r²SCAN+U gives Ni3O2H2F4 [Pmn21, no. 31] an E_f of -1.82 eV/atom.
r²SCAN+U predicts that CrNaK2F6 [Fm-3m, no. 225] has an E_f of -3.15 eV/atom.
PBE gives InAu6Y [P4/mmm, no. 123] an E_f of -0.39 eV/atom.
r²SCAN+U predicts that CrLaSbO6 [C2, no. 5] has an E_f of -2.47 eV/atom.